Simulation summary

We ran HLE17 on YRuIr in Imma and found that its calculated E_g is 0.00 eV.